O-site C in m-ZrO₂ (on the O site with 3 Zr neighbours at a mean 2.09 Å, net spin 0 μB at charge +6 and 1 μB at charge +5) was studied in hybrid DFT (HSE06) (remark: it has rearranged away from the named sites; one charge is never the lowest (negative U); an unsure charge correction; such values missed their lab check), where its luminescence band width at 0 K for capture of an electron by the defect with charge +6 equals 0.43 eV. the reaction Mo(C6H6)2* → Mo(cyclo[CCHCHCHCHCH])(C6H6)* + H* on Si-terminated tetragonal MoSi2(112) precovered with 19.4 Mo per nm² (1.65 nm² cell) was studied in harmonic transition-state theory on r2SCAN+rVV10//rev-vdW-DF2 (remark: the same calculation in rev-vdW-DF2 missed its lab check on clean surfaces' barriers; the surface itself rearranges; an adsorbed state may be short-lived; the barrier may be far too high, as the path may not begin at the reactant's lowest pose; may be too fast, as any rise to the separated fragments isn't counted), where its log₁₀ of the forward rate constant k_f (s⁻¹) at 200 °C equals -2.9, its log₁₀ of the forward rate constant k_f (s⁻¹) at 300 °C equals 0.0 and its log₁₀ of the forward rate constant k_f (s⁻¹) at 400 °C equals 2.0. Within HSE06 ΔSCF, a Si atom (bonded to 1 H at 1.51 Å, 1 O at 1.72 Å and 3 Si at 2.36 to 2.45 Å; bonded to the added H; 0.4 Å into the Si0.75Ge0.25 from the interface) at interstitial H (charge -1; 0.1 Å into the Si0.75Ge0.25 from the interface) in a stack of SiO2 on Si0.75Ge0.25(110) strained to Si (remark: atoms' shifts narrowly missed their lab check; one small model of the interface; the frozen core made Si's shifts 12% too large in test molecules) is found to have a ΔE_B(Si 2p) relative to the same atom in the defect-free system of -0.91 eV. Within optB88-vdW//rev-vdW-DF2, the reaction Mo((CH3)3CN)2(N(CH3)2)2* → Mo(CH3C(CH2)(CH3)N)((CH3)3CN)(N(CH3)2)2* + H* on Mo(321) precovered with 7.8 H per nm² (1.67 nm² cell) (remark: the same calculation in rev-vdW-DF2 missed its lab check on clean surfaces' barriers) is found to have an E_TS − E_IS, with the adsorbed reactant as initial state of 0.65 eV, an energy of the activated complex relative to the reactant in the gas phase of -3.41 eV and a coverage-induced shift of the transition-state energy from its clean-surface value, both relative to the gas phase of 0.64 eV.